gas-phase reaction HfCl3(NSi2H6) → HfCl3 + NSi2H6, NSi2H6: disilylamido / ωB97M(2)//PBE0-D3(BJ) (remark: not checked against measurements) / enthalpy of bond dissociation at 298 K: 489.5 kJ/mol